Simulation summary

Crystal  Space group  Method  Result
Pd2ZrTe3  P21/m  r²SCAN+rVV10  average QTAIM charge of Pd -0.38 e; average QTAIM charge of Zr 1.70 e; average QTAIM charge of Te -0.32 e
Mg<sub>3</sub>Ni<sub>2</sub>Pd  No. 123  r2SCAN  average QTAIM charge of Mg 1.57 e; average QTAIM charge of Ni -1.55 e; average QTAIM charge of Pd -1.60 e
F<sub>24</sub>Fe<sub>2</sub>MnPb<sub>8</sub>  No. 14  r²SCAN+U  average QTAIM charge of Pb 1.63 e; average QTAIM charge of Mn 1.68 e; average QTAIM charge of Fe 2.13 e; average QTAIM charge of F -0.79 e
Cl<sub>5</sub>Cs<sub>3</sub>I<sub>2</sub>Sn<sub>2</sub>  No. 139  r²SCAN+rVV10  average QTAIM charge of Cs 0.86 e; average QTAIM charge of Sn 1.27 e; average QTAIM charge of I -0.70 e; average QTAIM charge of Cl -0.74 e
Sr2MgAg3  Fmmm  r2SCAN  average QTAIM charge of Sr 1.35 e; average QTAIM charge of Mg 0.90 e; average QTAIM charge of Ag -1.20 e
Na2Li2ZnTeO6  C2  r2SCAN  average QTAIM charge of Na 0.87 e; average QTAIM charge of Li 0.90 e; average QTAIM charge of Zn 1.34 e; average QTAIM charge of Te 3.36 e; average QTAIM charge of O -1.37 e
F<sub>7</sub>HRb<sub>2</sub>Ti  No. 11  r2SCAN  average QTAIM charge of Rb 0.93 e; average QTAIM charge of Ti 2.54 e; average QTAIM charge of H 0.75 e; average QTAIM charge of F -0.74 e
NbMoCo6  P-6m2  r2SCAN  average QTAIM charge of Nb 1.23 e; average QTAIM charge of Mo 0.72 e; average QTAIM charge of Co -0.32 e
Ag<sub>3</sub>AlF<sub>6</sub>  No. 14  r2SCAN  average QTAIM charge of Ag 0.80 e; average QTAIM charge of Al 2.63 e; average QTAIM charge of F -0.84 e
Ni4Pt3Zn  C2  r2SCAN  average QTAIM charge of Ni 0.26 e; average QTAIM charge of Pt -0.55 e; average QTAIM charge of Zn 0.61 e
B<sub>5</sub>Pr<sub>2</sub>  No. 15  r2SCAN  average QTAIM charge of Pr 1.39 e; average QTAIM charge of B -0.55 e
WOCl3  P42/mnm  r²SCAN+U+rVV10  average QTAIM charge of W 2.58 e; average QTAIM charge of O -1.12 e; average QTAIM charge of Cl -0.49 e
Sc2CrZrS6  R3  r2SCAN  average QTAIM charge of Sc 1.87 e; average QTAIM charge of Cr 1.33 e; average QTAIM charge of Zr 2.14 e; average QTAIM charge of S -1.20 e
Pd<sub>3</sub>RhSi<sub>4</sub>  No. 6  r2SCAN  average QTAIM charge of Rh -0.83 e; average QTAIM charge of Pd -0.63 e; average QTAIM charge of Si 0.68 e
CsTl2AlF6  R-3m  r2SCAN  average QTAIM charge of Cs 0.93 e; average QTAIM charge of Tl 0.86 e; average QTAIM charge of Al 2.63 e; average QTAIM charge of F -0.88 e
Hf6Rh5Pd  Immm  r2SCAN  average QTAIM charge of Hf 1.62 e; average QTAIM charge of Rh -1.64 e; average QTAIM charge of Pd -1.51 e
BaS<sub>2</sub>Sr  No. 129  r²SCAN+rVV10  average QTAIM charge of Ba 1.45 e; average QTAIM charge of Sr 1.54 e; average QTAIM charge of S -1.49 e
Co<sub>2</sub>IrNi<sub>9</sub>  No. 123  r2SCAN  average QTAIM charge of Co 0.23 e; average QTAIM charge of Ni 0.01 e; average QTAIM charge of Ir -0.55 e
AgO<sub>5</sub>VZr  No. 15  r2SCAN  average QTAIM charge of Ag 0.72 e; average QTAIM charge of Zr 2.73 e; average QTAIM charge of V 2.29 e; average QTAIM charge of O -1.15 e
AlInO<sub>2</sub>  No. 166  r2SCAN  average QTAIM charge of In 0.67 e; average QTAIM charge of Al 2.58 e; average QTAIM charge of O -1.62 e
Ca2PdIn3  P63/mmc  r2SCAN  average QTAIM charge of Ca 1.34 e; average QTAIM charge of Pd -1.12 e; average QTAIM charge of In -0.52 e
BiO<sub>12</sub>P<sub>4</sub>Rb  No. 15  r2SCAN  average QTAIM charge of Rb 0.91 e; average QTAIM charge of Bi 2.26 e; average QTAIM charge of P 3.87 e; average QTAIM charge of O -1.56 e
Li2MnTiO4  I-4m2  r²SCAN+U  average QTAIM charge of Li 0.90 e; average QTAIM charge of Mn 1.50 e; average QTAIM charge of Ti 2.37 e; average QTAIM charge of O -1.42 e
Li<sub>4</sub>O<sub>6</sub>SnTi  No. 5  r2SCAN  average QTAIM charge of Li 0.90 e; average QTAIM charge of Ti 2.32 e; average QTAIM charge of Sn 2.52 e; average QTAIM charge of O -1.41 e
vacancy-ordered double perovskite Cl<sub>6</sub>Rb<sub>2</sub>Zr  -  r²SCAN+rVV10  average QTAIM charge of Rb 0.89 e; average QTAIM charge of Zr 2.45 e; average QTAIM charge of Cl -0.70 e
Lu5Ir2  C2/c  r2SCAN  average QTAIM charge of Lu 1.22 e; average QTAIM charge of Ir -3.05 e
F<sub>7</sub>IrRb<sub>3</sub>  No. 8  r2SCAN  average QTAIM charge of Rb 0.91 e; average QTAIM charge of Ir 2.14 e; average QTAIM charge of F -0.70 e
Br<sub>6</sub>KNa<sub>2</sub>Sb  No. 146  r²SCAN+rVV10  average QTAIM charge of K 0.85 e; average QTAIM charge of Na 0.87 e; average QTAIM charge of Sb 1.46 e; average QTAIM charge of Br -0.68 e
Li2V(AsO4)(CO3)  P21/m  r2SCAN  average QTAIM charge of Li 0.93 e; average QTAIM charge of V 1.96 e; average QTAIM charge of C 2.35 e; average QTAIM charge of As 2.85 e; average QTAIM charge of O -1.29 e
Fe<sub>2</sub>HfSb  No. 225  r2SCAN  average QTAIM charge of Fe -0.41 e; average QTAIM charge of Hf 1.31 e; average QTAIM charge of Sb -0.48 e
FeMnY  No. 74  r2SCAN  average QTAIM charge of Y 1.41 e; average QTAIM charge of Mn -0.54 e; average QTAIM charge of Fe -0.87 e
Hf2ZnAl3  P63/mmc  r2SCAN  average QTAIM charge of Hf 0.94 e; average QTAIM charge of Zn -1.24 e; average QTAIM charge of Al -0.21 e